Calculated properties

Sr5Cu2O8 (101) (I4/mmm) by r2SCAN+U → surface energy σ 0.9 J m⁻²
Cu5MnSe4 (110) (Imma) by r2SCAN → surface energy σ 0.4 J m⁻²
IrSiTe (100) (P21/c) by r2SCAN → surface energy σ 0.8 J m⁻²
C16 Zr2Ni (I4/mcm), (321) surface, no spin by r2SCAN → surface energy σ 2.0 J m⁻²
InGaTe2 (010) (Pnnm) by r2SCAN → surface energy σ 0.0 J m⁻²
Sc2CS (10-10) (P63/mmc) by r2SCAN → surface energy σ 1.3 J m⁻²
Be2GeTe4 (110) (I-42m) by r2SCAN+rVV10 → surface energy σ 0.5 J m⁻²
CsNaBa2Hg2Se2S2F2 (010) (C2/m) by r2SCAN+rVV10 → surface energy σ 0.4 J m⁻²
Zn3CrN4 (Pmn21), (120) surface, no spin by r2SCAN → surface energy σ 1.1 J m⁻²
Ag13Cu4Te3I15 (110) (Pmm2) by r2SCAN+rVV10 → surface energy σ 0.2 J m⁻²
In7HfGe7BO28 (110) (P1) by r2SCAN → surface energy σ 1.1 J m⁻²
Na2MoO4 (110) (P-1) by r2SCAN (remark: perhaps lowered by a distortion) → surface energy σ 0.4 J m⁻²
YTaC2 (101) (Pnma) by r2SCAN → surface energy σ 1.8 J m⁻²
Ba4Pb2Ga3Ta3O18 (Imm2), (011) surface by r2SCAN → surface energy σ 1.1 J m⁻²
SiSe2 (112) (I-42d) by r2SCAN+rVV10 → surface energy σ 0.7 J m⁻²
HfMo2N4 (Pnnm), (121) surface by r2SCAN → surface energy σ 2.3 J m⁻²